Calculated properties

monoclinic Fe$_5$Co$_4$Ge(101) (C2/m, no. 12) was studied in r2SCAN, where its E$_{surf}$ equals 2.39 J m-2.
tetragonal FeNi$_8$ (I4/mmm, no. 139) was studied in r2SCAN, where its V/N equals 10.6 Å^3/atom.
A dilute Zn impurity in A15 niobium-germanium was studied in r2SCAN, where its enthalpy of solution of Zn equals -0.11 eV, its enthalpy of solution of Zn at saturation equals 0.27 eV and its lattice volume change per dissolved zinc atom equals 0.3 Å3.
orthorhombic LiRu$_2$B$_2$(010) (Cmmm, no. 65) was studied in r2SCAN (remark: on the Li side of (010), O next to Li, H to Ru), where its final-state energy for H$_2$O dissociation onto adjacent sites (r2SCAN) equals -2.16 eV.
Within r2SCAN, chalcopyrite zinc tin arsenide(110) (remark: on (110), next to As and Sn) is found to have an energy barrier for dissociating gaseous H$_2$ on the surface (r²SCAN) of 0.732 eV, a final-state energy for H$_2$ dissociation onto adjacent sites (r2SCAN) of -0.60 eV and a transition-state (TS) energy for H$_2$ splitting at the r2SCAN level of 0.73 eV.
Within r2SCAN+U, Sr7MgW16O48 (C2/m) is found to have a crystal density of 7.25 g/cc and an energy relative to the most stable decomposition products of 89 meV atom⁻¹.
orthorhombic VFe$_4$(111) (Fmmm, no. 69) was studied in r2SCAN, where its WF equals 4.18 eV.
The (21-2) surface of MgCoO2 (P21/m) was studied in r2SCAN+U+rVV10, where its E$_{surf}$ equals 1.24 J m-2.
monoclinic Ta$_{18}$AlGe$_{11}$ (C2, no. 5) was studied in r2SCAN, where its calculated band gap equals 0.00 eV.
monoclinic yttrium oxytungstate(001) (P2/c, no. 13) was studied in r2SCAN, where its E$_{surf}$ equals 1.14 J m-2.
Within r2SCAN, monoclinic Hf$_5$TaN$_6$ (C2/m, no. 12) is found to have a bulk modulus K of 291 GPa.
cubic KCa$_{26}$O$_{27}$ (Fm$\bar{3}$m, no. 225) was studied in r2SCAN0, where its E$_{form}$ equals -3.08 eV per atom.
Sr2(O2)F2 (C2/m) was studied in HSE06, where its V/N equals 15.6 Å^3/atom.
rhombohedral SrSn$_3$Te$_4$ (R$\bar{3}$m, no. 166) (elements: metals) was studied in r2SCAN+rVV10, where its formation energy of the most stable exchange antisite pair equals -0.13 eV.
monoclinic ScSe$_3$ (P2$_1$/m, no. 11) was studied in optB86b-vdW, where its V/N equals 23.1 Å^3/atom.
orthorhombic Ga$_5$As$_3$Te$_3$(010) (Pmm2, no. 25) was studied in the study of adsorption in HSE06 (starting from r2SCAN's structures), where its adsorption energy E$_{ads}$ of CO calculated with the HSE06 hybrid functional equals -0.29 eV.